First-principles data

compound  symmetry  system  theory  remark  result
α-quartz SiO2  P3221  C_O–P_Si center, charge +1, spin 1, about C1 symmetry, nucleus: O with 2 Si at 1.60 to 1.62 Å, 2.79 Å from the atom with the most spin  r2SCAN on HSE06 geometries  in a test radical the isotropic part was over 25% off the all-electron value  ¹⁷O A_iso -1.25 MHz; axial component of the ¹⁷O hyperfine tensor, (A∥ − A_iso)/2 -2.38 MHz
monoclinic HfO2  P21/c  Co on Hf's site, charge 0, spin 5/2, about C1 symmetry, nucleus: O with 3 Hf at 2.13 to 2.25 Å and 1 Co at 2.14 Å, 2.14 Å from the atom with the most spin  r2SCAN on HSE06 geometries  a lower, rearranged state exists; in a test radical the isotropic part was over 25% off the all-electron value  ¹⁷O A_iso -9.78 MHz; axial component of the ¹⁷O hyperfine tensor, (A∥ − A_iso)/2 -2.71 MHz
HfZrO4  Pc  Al on Zr's site, polar orthorhombic phase, Hf and Zr in alternate (001) planes, charge 0, spin 1/2, about C1 symmetry, nucleus: O with 2 Zr at 2.00 to 2.26 Å and 1 Hf at 2.13 Å, 2.68 Å from the atom with the most spin  PBEsol on HSE06 geometries  a lower, rearranged state exists  ¹⁷O A_iso -6.70 MHz; axial component of the ¹⁷O hyperfine tensor, (A∥ − A_iso)/2 -13.5 MHz; e²qQ/h for ¹⁷O 1.60 MHz; integrated spin magnetization in the atom's Voronoi volume 0.085 electrons
rock-salt MgO  -  P_O center, charge +2, spin 1/2, about C2 symmetry, nucleus: O with 6 Mg at 2.08 to 2.14 Å, 3.22 Å from the atom with the most spin, mean of 2 alike  DD-PBE0 on HSE06 geometries  this charge is never the stable one  ¹⁷O A_iso -6.41 MHz; axial component of the ¹⁷O hyperfine tensor, (A∥ − A_iso)/2 -3.20 MHz; e²qQ/h for ¹⁷O 0.62 MHz; integrated spin magnetization in the atom's Voronoi volume 0.018 electrons
InGaZnO4  P2/m  F_O–N_O center, Ga and Zn ordered in rows, charge +1, spin 1/2, on the O site with 2 Ga and 2 Zn at a mean 2.03 Å and the O site with 3 In and 1 Zn at a mean 2.12 Å, about Cs symmetry, nucleus: O with 1 Ga at 1.96 Å and 3 In at 2.19 to 2.24 Å, 2.81 Å from the atom with the most spin, mean of 2 alike  r2SCAN on HSE06 geometries  in a test radical the isotropic part was over 25% off the all-electron value  ¹⁷O A_iso -8.11 MHz; axial component of the ¹⁷O hyperfine tensor, (A∥ − A_iso)/2 -5.17 MHz
alpha-Al2O3  R-3c  Fe on Al's site, charge +1, spin 1, about C1 symmetry, nucleus: O with 3 Al at 1.88 to 2.02 Å and 1 Fe at 1.90 Å, 1.9 Å from the atom with the most spin  DD-PBE0 on HSE06 geometries  -  ¹⁷O A_iso -0.66 MHz; axial component of the ¹⁷O hyperfine tensor, (A∥ − A_iso)/2 4.30 MHz; e²qQ/h for ¹⁷O -4.39 MHz; integrated spin magnetization in the atom's Voronoi volume -0.023 electrons
zincite (ZnO)  -  Ag_Zn center, charge 0, spin 1/2, about C3v symmetry, nucleus: O with 4 Zn at 1.97 Å, 4.96 Å from the atom with the most spin, mean of 3 alike  DD-PBE0 on HSE06 geometries  -  ¹⁷O A_iso -2.22 MHz; axial component of the ¹⁷O hyperfine tensor, (A∥ − A_iso)/2 -1.78 MHz; e²qQ/h for ¹⁷O -0.12 MHz; integrated spin magnetization in the atom's Voronoi volume 0.009 electrons
c-In2O3  -  C_O–V_O center, charge +1, spin 1/2, about C1 symmetry, nucleus: O with 4 In at 2.16 to 2.21 Å, 2.93 Å from the atom with the most spin  PBEsol on HSE06 geometries  this charge is never the stable one  ¹⁷O A_iso -22.1 MHz; axial component of the ¹⁷O hyperfine tensor, (A∥ − A_iso)/2 -8.86 MHz; e²qQ/h for ¹⁷O 0.83 MHz; integrated spin magnetization in the atom's Voronoi volume 0.058 electrons
monoclinic ZrO2  P21/c  Cu_Zr center, charge +1, spin 1, about C1 symmetry, nucleus: O with 1 Cu at 1.84 Å and 2 Zr at 2.36 to 2.44 Å, with the most spin  DD-PBE0 on HSE06 geometries  a lower, rearranged state exists  ¹⁷O A_iso -28.8 MHz; axial component of the ¹⁷O hyperfine tensor, (A∥ − A_iso)/2 -62.5 MHz; e²qQ/h for ¹⁷O -12.3 MHz; integrated spin magnetization in the atom's Voronoi volume 0.888 electrons
anatase TiO2  I41/amd  Fe on Ti's site, charge -1, spin 5/2, about D2d symmetry, nucleus: O with 2 Ti at 1.88 to 1.95 Å and 1 Fe at 1.98 Å, 1.98 Å from the atom with the most spin, mean of 4 alike  r2SCAN on HSE06 geometries  in a test radical the isotropic part was over 25% off the all-electron value  ¹⁷O A_iso -15.2 MHz; axial component of the ¹⁷O hyperfine tensor, (A∥ − A_iso)/2 -2.02 MHz
HfSiO4  I41/amd  Si_Hf center, charge +1, spin 1/2, about C1 symmetry, nucleus: O with 1 Si at 1.63 Å and 2 Hf at 2.13 to 2.24 Å, 2.65 Å from the atom with the most spin  DD-PBE0 on HSE06 geometries  a lower, rearranged state exists  ¹⁷O A_iso -5.03 MHz; axial component of the ¹⁷O hyperfine tensor, (A∥ − A_iso)/2 -6.61 MHz; e²qQ/h for ¹⁷O -2.61 MHz; integrated spin magnetization in the atom's Voronoi volume 0.035 electrons